DFT results

Ca2MgO3 (space group P-3m1) was studied in DFT (LDA), where its hole effective mass (harmonic mean over directions) equals 0.889 m₀.
U4Ir4TlIn (space group P4/m) (+2.25% biaxial strain in the (001) plane, other dimensions held) was studied in DFT-r2SCAN, where its net magnetic moment μ equals 0.8 μ_B/atom.
MnFe (space group Cmme) was studied in WC, where its net magnetic moment μ equals 1.4 μ_B/atom.
Within HSE06+D3(BJ), C6H8Al2O4 (space group P-1) is found to have a theoretical minimum direct band gap of 4.404 eV.
Within DFT-PBEsol, W5Cu (space group C2/m) is found to have a V/N of 15 Å³ per atom.
Within SevenNet-0 (machine-learned potential), SrNiPdGe (space group P-6m2) is found to have a wavenumber of the lowest-lying optical phonon at the Brillouin zone centre (negative if imaginary) of 36.68 1/cm.
Within r²SCAN+D3(BJ), W3ZrS7Te (space group P3m1) is found to have a V/N of 20 Å³ per atom.
Y3O4At (space group P4/mmm) was studied in LC-ωPBE, where its theoretical band gap equals 8.2 eV.
When USn3 (Pm-3m) is measured, the Debye temperature is 250 K (powder, Mössbauer lattice temperature at the Sn site, using bare 119Sn mass, 119Sn Mössbauer spectroscopy). AuCu3-type USn3 was studied in DFT-PBEsol (remark: not the ground state), where its elastic tensor component C44 equals 57.27 GPa, its Hill-averaged Poisson ratio equals 0.287, its longitudinal wave velocity of the polycrystalline aggregate equals 3.606 km/s, its vt (polycrystal) equals 1.970 km/s and its Debye temperature from elastic wave velocities equals 228.6 K.
Within DFT-HSE06, β-Ge3N4 (space group P6_3/m) (+3% biaxial strain in the (11-20) plane, other dimensions held) is found to have a theoretical minimum direct band gap of 3.169 eV, a hole effective mass (harmonic mean over directions) of 1.520 m₀, a strain energy per atom of 30.74 meV/atom and a mean biaxial stress (tension positive) of 12.90 GPa.
Y2AgCd (space group P4/mmm) (+2.4% biaxial strain in the (001) plane) was studied in DFT-PBEsol (remark: doubtful), where its strain energy per atom equals 6.596 meV/atom.
beta-cristobalite SiO2 (space group I-42d) (-2.4% biaxial strain in the (100) plane) was studied in DFT (LDA) (remark: doubtful), where its hole effective mass (harmonic mean over directions) equals 4.746 m₀.